Calculated properties

reaction Rh(acac)(CO)2* + H* → Rh(CO)2* + Hacac* on Rh(211), Hacac: acetylacetone (enol), acac: acetylacetonate; rev-vdW-DF2; stretched Rh-O bond length in the TS geometry (bond breaking) 2.54 angstrom; length of the forming O-H bond in the transition state 1.38 angstrom; TS imaginary mode frequency with a frozen slab (absolute value) 693 cm^-1; net charge on the adsorbate at the saddle point (Bader partitioning) -0.47 e; zero-point energy correction to the forward activation energy -0.06 eV